compound  symmetry  theory  remark  electron effective mass m* [m_0]
Li₂GaVO₄  I4̄  LDA+U  -  0.89
Ba₂AgP  R3̄m  DFT (r2SCAN)  -  0.34
Cs4KCuO2Se  P4/mmm  r2SCAN+D4  -  0.52
MgCu₂SiTe₄  I4̄2m  DFT-PBEsol  doubtful  0.10
BeGeN₂  I4̄2d  MS1  -  0.38
Ba₄LiAg₃P₄  Imm2  DFT-PBEsol  doubtful: the gap is so narrow that the bands may be inverted  0.47
La₃Tl₃S₃TeSe₂  Cm  DFT (r2SCAN)  -  0.93
ordered Ba₀.₅Sr₀.₅In₂O₄  Pm  DFT (r2SCAN)  -  0.32
LiAlS₂  I4̄2d  TASK  -  0.43
ScSbCr₂O₆  R3  DFT (r2SCAN)  not the ground state; doubtful  1.89
ordered ZnSn₀.₅Si₀.₅Sb₀.₅As₁.₅  P1  HISS+SOC  doubtful  0.17
CaMgGe  F4̄3m  DFT (r2SCAN)  -  0.36